LDA on r²SCAN+rVV10 geometries predicts that a free-standing (-111) slab of monoclinic (P21/c) HfO2 with 6 cation layers (bare, doped with 1 Y for Hf and 1 interstitial H per 44 Å² cell, dopants in the outermost cation layer) (remark: the same calculation in r2SCAN+rVV10 missed its lab check) has an Y segregation energy relative to the slab centre (negative if favourable) of -1.714 eV per Y.